DFT results

DFT (r2SCAN) predicts that C on O's site in hexagonal La2O3 [P-3m1] (net spin 1 μB at charge +1 and 2 μB at charge 0, in a metastable form at charge +1) (remark: one charge is never the lowest (negative U); a lower electronic state was found; the host also self-traps holes; such energies were too low in their lab check) has an E_em^vert (h⁺ capture, initial q = 0) of 0.53 eV and an E_abs for hole photoemission to the valence band from q = +1 (vertical) of 1.91 eV. HISS predicts that a substitutional Te atom adjacent to a substitutional Te atom in Si (spin-polarized, total moment 1 μB at charge state +1 and 0 μB at charge state 0) (remark: depends on the cell's size; such values missed their lab check) has a vertical photoluminescence energy for electron capture at charge +1 of 0.07 eV, a vertical defect-to-conduction-band transition energy, initial charge 0 of 0.09 eV, an E_em^vert (h⁺ capture, initial q = 0) of 1.32 eV and an E_abs for hole photoemission to the valence band from q = +1 (vertical) of 1.35 eV. DFT (r2SCAN) predicts that a Ta atom occupying a Hf lattice site adjacent to a Ba atom occupying a Hf lattice site in monoclinic HfO₂ (spin-polarized, total moment 0 μB at charge state -1 and 1 μB at charge state -2) (remark: the host also self-traps holes; such energies were too low in their lab check) has an E_em^vert (h⁺ capture, initial q = -2) of 3.37 eV. hybrid DFT (HSE06) predicts that Co on Ga's site in β-Ga2O3 [C2/m] (on the Ga site with 6 O neighbours at a mean 2.00 Å, net spin 1 μB at charge +1 and 0 μB at charge 0) (remark: the spin is unsure; such energies were too low in their lab check) has a vertical photoluminescence energy for electron capture at charge +1 of 2.55 eV and a vertical defect-to-conduction-band transition energy, initial charge 0 of 3.94 eV.